Compound	Space group	Case	Theory	Remark	Result
ScCoGe	Pnma	-	r²SCAN	-	elastic shear modulus 77 GPa; Young's modulus 190 GPa
Ga<sub>2</sub>Fe<sub>3</sub>Si<sub>2</sub>	No. 139	-	r²SCAN	-	crystallographic density D<sub>x</sub> 7.28 g/cm^3; signed distance to the hull of all other phases (positive above) 159 meV per atom; atomisation energy per atom 4.19 eV atom⁻¹; density of states at the Fermi level 0.40 per eV per atom
Mo<sub>5</sub>B<sub>3</sub>	No. 140	O interstitial defect	r²SCAN	-	binding energy of an extra oxygen atom to the host lattice 0.28 eV; lattice volume expansion due to a single oxygen interstitial 8.1 Å3; change in the cell's net magnetic moment due to a single oxygen interstitial 0.00 Bohr magnetons
Aurivillius-phase Ta<sub>2</sub>Bi<sub>2</sub>SrO<sub>9</sub>	No. 36	-	r²SCAN	-	elastic shear modulus 69 GPa; Young's modulus 163 GPa
HfZnCl<sub>6</sub>	No. 163	-	r2SCAN+rVV10	-	heat of formation -1.89 eV atom⁻¹
CaHfN2	R-3m	(10-14) surface, atoms: as cut	r2SCAN+rVV10	-	semilocal IP 3.90 eV; depth of the conduction band minimum below the vacuum level in semilocal DFT 3.08 eV
TaBSe	No. 166	-	r2SCAN+rVV10	-	sliding energy barrier 2.69 meV Å⁻²; interlayer slip barrier (harder-to-shear interface if there are two) 2.69 meV Å⁻²
Cd5TeS4	I-4	-	r2SCAN+rVV10	-	elastic shear modulus 16 GPa; Young's modulus 43 GPa
HfPd	Pm-3m	(110) surface	r²SCAN	-	surface formation energy 1.50 J/m²
PbCaTe<sub>2</sub>	No. 166	-	optB86b-vdW	-	V/N 33.4 Å3/atom
(110) TiLu<sub>2</sub>O<sub>5</sub> surface	No. 63	-	r²SCAN	-	E<sub>vac</sub> − E<sub>VBM</sub> 5.80 eV
Y4CdS2	Cmcm	-	GGA-PBEsol	-	elastic shear modulus 33 GPa; Young's modulus 87 GPa
LaSI	No. 61	-	r²SCAN	-	K<sub>0</sub> 41 GPa
SnInO<sub>2</sub>	No. 166	-	r²SCAN	-	crystallographic density D<sub>x</sub> 6.98 g/cm^3; signed distance to the hull of all other phases (positive above) 107 meV per atom; atomisation energy per atom 4.24 eV atom⁻¹; density of states at the Fermi level 0.12 per eV per atom
(11-1) SnRb<sub>2</sub>TeSe<sub>2</sub> surface	No. 12	-	r2SCAN+rVV10	about 0.6 eV more on a face of like energy	depth of the conduction band minimum below the vacuum level in semilocal DFT 2.98 eV; semilocal IP 4.70 eV
(20-1) ScSe<sub>2</sub> surface	No. 12	-	r²SCAN	-	surface formation energy 0.35 J/m²
GaHgSbTe	No. 160	start: HSE06	G0W0@HSE06	-	lowest direct QP gap from one-shot GW starting from HSE06 0.33 eV; G0W0 offset of the lowest direct gap above the band gap (HSE06 starting point) 0.00 eV
Zr<sub>6</sub>Sb<sub>2</sub>N	No. 38	-	r²SCAN	-	heat of formation -0.71 eV atom⁻¹
AgLaSi<sub>2</sub>	No. 63	-	r²SCAN	-	V/N 20.5 Å3/atom
Pt<sub>8</sub>Ca<sub>2</sub>P	No. 38	-	r²SCAN	-	magnetic moment 0.00 μB per atom
PbBa<sub>8</sub>Ge<sub>7</sub>O<sub>24</sub>	No. 1	-	HSE06	-	theoretical band-gap energy (incl. SOC) 4.18 eV; crystallographic density D<sub>x</sub> 5.22 g/cm^3; signed distance to the hull of all other phases (positive above) 40 meV per atom
AgCuCa<sub>2</sub>	No. 38	-	r2SCAN+rVV10	-	theoretical E<sub>gap</sub> 0.00 eV
Bi<sub>3</sub>Sc<sub>4</sub>Te	No. 65	-	r2SCAN+rVV10	-	K<sub>0</sub> 67 GPa
BaAs2P	C2/m	carriers: holes	HSE06 with spin-orbit coupling where it matters, averaged at 300 K, over all directions	-	avg. m<sub>h</sub>* at the HSE06 level 0.56 m0